{"formula": "tetragonal Ca2IrInC", "sg": "P4/mmm", "xc": "r²SCAN", "In quadrupolar coupling magnitude [MHz]": 211, "max. NQR freq. (In) [MHz]": 35.2, "electric field gradient (EFG) Vzz at carbon nuclei [×10²¹ V/m²]": -5.23, "carbon electric field gradient (EFG) asymmetry parameter": 0.00}
{"formula": "cubic Rb2TcI6", "sg": "Fm-3m", "xc": "r2SCAN+rVV10 shifted to the HSE06 gap", "α_dir(589 nm) [per μm]": 2.9, "ideal solar cell efficiency for a 0.5 μm thick absorber with direct absorption only [%]": 19.5}
{"formula": "KYCuSe3", "sg": "P21/m", "xc": "r2SCAN+rVV10", "bare intraband plasma frequency ħω_p [eV]": 1.76, "smallest principal Drude plasma energy ħω_p [eV]": 0.78, "lowest plasmon excitation energy [eV]": 1.29, "optical transparency window width ΔE above the plasmon [eV]": 0.00, "solar absorptance of an opaque sample [%]": 79, "daylight transmission at 10 nm thickness [%]": 84}
{"formula": "triclinic MnFe3Cr2(PO4)6", "sg": "P1", "xc": "r2SCAN+U", "local magnetic moment on Mn [Bohr magnetons]": -3.28}
{"formula": "rhombohedral Rb2Ca(CO3)2", "sg": "R-3m", "xc": "HSE06", "calculated bandgap energy [eV]": 6.38}
{"formula": "monoclinic ferrous perrhenate", "sg": "C2/m", "xc": "r2SCAN+U+rVV10", "me* [m0]": 1.60}
{"formula": "K2TlGa3I6", "sg": "C2/m", "xc": "r2SCAN+rVV10", "volume per atom [Å^3/atom]": 38.6}
{"formula": "orthorhombic KLaPaS4", "sg": "Imma", "xc": "r2SCAN+rVV10", "local magnetic moment on Pa [Bohr magnetons]": 0.92}
{"formula": "trigonal RbPuSnCl6", "sg": "P312", "xc": "r2SCAN+rVV10", "shortest Pu–Cl bond length [angstrom]": 2.73, "shortest Sn–Cl bond length [angstrom]": 2.83, "shortest Rb–Cl bond length [angstrom]": 3.24}
{"formula": "monoclinic Mg8Ni2Pt", "sg": "C2/m", "xc": "r²SCAN", "plasma frequency [eV]": 5.58, "root-mean-square Fermi velocity [×10⁵ m/s]": 7.39, "interconnect figure of merit ρλ [×10⁻¹⁶ Ω m²]": 12.3, "ħω_p,min [eV]": 4.87, "largest principal plasma frequency [eV]": 5.92, "resistivity–mean free path product along the best axis [×10⁻¹⁶ Ω m²]": 10.9}
{"formula": "trigonal Na2CeN2", "sg": "P-3m1", "xc": "HSE06", "calculated bandgap energy [eV]": 2.82}
{"formula": "orthorhombic Sc3HfNi2", "sg": "Pmc2_1", "xc": "r²SCAN", "reflectance at 450 nm [%]": 44, "reflectance at 550 nm [%]": 49, "reflectance at 633 nm [%]": 50, "reflectance at 650 nm [%]": 50}
{"formula": "tetragonal Hf2MoPd", "sg": "P4/mmm", "xc": "r²SCAN", "density of states at the Fermi energy including spin-orbit interaction [per eV per atom]": 0.62}
{"formula": "tetragonal La2ScPd9", "sg": "P4/mmm", "xc": "r²SCAN", "lightness (L*)": 77, "a* value": -2, "CIELAB b* (+ yellow, − blue)": -2, "C*": 3}
{"formula": "trigonal YTiSbO6", "sg": "P-31c", "xc": "r²SCAN", "average Bader charge of Y [e]": 2.36, "average Bader charge of Ti [e]": 2.36, "average Bader charge of Sb [e]": 3.08, "average Bader charge of O [e]": -1.30}
{"formula": "Cs3CeY2Te6", "sg": "C2/m", "xc": "r2SCAN+rVV10", "average volume of cesium atoms by Bader partitioning [Å3]": 40.2, "average volume of cerium atoms by Bader partitioning [Å3]": 23.0, "average volume of yttrium atoms by Bader partitioning [Å3]": 16.9, "average volume of tellurium atoms by Bader partitioning [Å3]": 50.3}
{"formula": "Ru4ZnAl5", "sg": "P4/mmm", "xc": "r²SCAN", "shortest Ru–Al bond length [angstrom]": 2.49, "shortest Zn–Al bond length [angstrom]": 2.67}
{"formula": "trigonal Y2Mg3Au4", "sg": "P-3m1", "xc": "r²SCAN", "Y 4d PDOS per atom integrated over occupied states": 2.4, "occupied Y 4d band center relative to the Fermi level [eV]": -2.41, "Au 5d PDOS per atom integrated over occupied states": 9.7, "occupied Au 5d band center relative to the Fermi level [eV]": -4.95}
{"formula": "LiGdSeS", "sg": "R3m", "xc": "r²SCAN", "separation of the two highest valence bands in the VBM spin channel [eV]": 0.00}
{"formula": "MgIn3", "sg": "Pm-3m", "xc": "r²SCAN", "shear modulus G [GPa]": 11.4, "Young's modulus [GPa]": 31.6, "negative ratio of transverse to axial strain": 0.38, "density [g/cm3]": 6.30, "K [GPa]": 45.6, "elastic anisotropy index Aᵁ": 0.11}
{"formula": "triclinic C18H24N2O4", "sg": "P-1", "xc": "r2SCAN+rVV10", "me* [m0]": 3.90}
{"formula": "SrIrGe2Si", "sg": "I4mm", "xc": "r²SCAN", "bare intraband plasma frequency ħω_p [eV]": 4.38, "smallest principal Drude plasma energy ħω_p [eV]": 4.00, "lowest plasmon excitation energy [eV]": 15.70, "negative of the ratio of the real to the imaginary part of the permittivity at 633 nm": 0.63, "solar absorptance of an opaque sample [%]": 41, "daylight transmission at 10 nm thickness [%]": 34}
{"formula": "monoclinic ScMg3Zr2", "sg": "C2/m", "xc": "r²SCAN", "smallest zirconium–zirconium separation d_min [angstrom]": 3.08, "shortest Sc–Zr bond length [angstrom]": 3.11, "smallest magnesium–magnesium separation d_min [angstrom]": 3.12}
{"formula": "LiY5S6", "sg": "C2/m", "xc": "HSE06", "calculated bandgap energy [eV]": 0.00}